Simulation summary

Formula & Symmetry & Method & Alloy formation enthalpy from the Pmn21 parent compounds SnGeSe$_{2}$ and SnGeTe$_{2}$ [meV atom⁻¹] \\
\hline
SnGeTeSe & Pm & rev-vdW-DF2 & 14.87 \\